Calculated properties

When Σ5 (210)[001] symmetric tilt grain boundary of Cu3Au-type Al3Sc with substitutional P on Al sites (0.89 solute atoms/nm²) is calculated with DFT-PBEsol (remark: not checked against measurements), the segregation energy from the same sort of site in bulk Al3Sc (negative if bound) (most stable site) is -0.88 eV.